First-principles data

hexagonal TaSi<sub>2</sub> (space group P6<sub>2</sub>22), F trapped at a vacancy of Si by DFT-r2SCAN (remark: not checked against measurements) -> base-10 logarithm of the number of vacancies per host atom needed to bind half of the fluorine atoms at 100 °C -37.9, base-10 logarithm of the number of vacancies per host atom needed to bind half of the fluorine atoms at 400 °C -21.2, base-10 logarithm of the number of vacancies per host atom needed to bind half of the fluorine atoms at 800 °C -13.4
amorphous InGaZnO4 (cooled at 270 K/ps), Zn atom (bonded to 4 O; 3.96 Å from the defect) at interstitial H (charge +1; as a hydroxyl; nearest metals Ga at 2.5 Å, Zn at 2.5 Å, Ga at 2.7 Å, Ga at 3.4 Å and In at 3.4 Å) by LAK on r2SCAN geometries (remark: such values missed their lab check; a learned potential made the glass) -> ⁶⁷Zn quadrupole coupling C_Q (eQV_zz/h) -17.2 MHz
diamond cubic Si (space group Fd-3m), interstitial Mn, net spin 4 μB at charge +1 and 3 μB at charge 0 by DFT-r2SCAN (remark: from an extrapolated curve; such barriers missed their lab check, and real ones can be far lower) -> classical electron trapping barrier from configuration-coordinate potential energy curves, defect charge +1 before capture 0.21 eV, classical h⁺ capture barrier (CCD curve crossing, q<sub>initial</sub> = 0) 0.60 eV
β-ZrF4(100), ligand transfer F* + Si(CH3)3(NMe2) → NMe2* + SiF(CH3)3, which hands NMe2 to a top Zr atom (originally bonded to 6 F), 1.54 nm² cell by HSE06-D3(BJ)//r2SCAN+rVV10 (remark: r2SCAN+rVV10 missed its lab check on barriers; a lower path may exist) -> E(TS) − E(adsorbed state) 1.39 eV, saddle-point energy relative to the separated reactants -0.17 eV, E<sub>a</sub>,rev (from the adsorbed products) 0.96 eV, overall barrier including desorption (largest rise from any state to a later one) 1.39 eV
dipolar dissociation (DD) channel e⁻ + Pt(PF<sub>3</sub>)<sub>3</sub> → [PF<sub>3</sub>]⁻ + [Pt(PF<sub>3</sub>)<sub>2</sub>]⁺ + e⁻ (gas phase) by PBE0-D3(BJ)//ωB97X-D3(BJ) (remark: not checked against measurements) -> 0 K thermochemical limit for the reaction 10.18 eV
attack of HF(aq) that breaks the Si–N bond of Si(NH<sub>2</sub>)<sub>2</sub>F-NH<sub>2</sub> (a cluster representing silicon nitride), 3 additional explicit water molecules, 1 M etchant, associative mechanism by LC-ωPBE-D3(BJ)/SMD//B3LYP-D4 (remark: this method missed its lab check; ωB97M-V's Si-N barriers are far below those from measured etch rates) -> overall free-energy barrier ΔG‡ (25 °C, largest climb from the reactants or any earlier minimum) 31.8 kJ/mol, log10(k<sub>Eyring</sub>/s⁻¹) per bond at 25 °C with 1 mol/L etchant 7.2
NiAl (space group Pm-3m), Ge migration by the vacancy mechanism, on Al's site, paired with a vacancy of Al, rich limits set by the pure elements or spontaneous vacancies, ignoring other compounds by optB86b-vdW on r2SCAN geometries (remark: the same calculation in r2SCAN missed its lab check; an upper bound; diffusion in real samples may be far faster) -> Ni-rich activation energy for diffusion via equilibrium vacancies 2.42 eV, Al-rich activation energy for diffusion via equilibrium vacancies 3.48 eV
cubic TiN (space group Fm-3m), migration of the cobalt interstitial by DFT-r2SCAN -> QTAIM charge of Co in the ground-state configuration 0.32 e, magnetic moment of Co in the lowest-energy state 0.0 μ_B, relaxation volume Ω<sub>rel</sub> of the lowest-energy state 15.3 Å³, minimum Co-N distance in the ground state 1.92 Å, minimum Co-Ti distance in the ground state 2.14 Å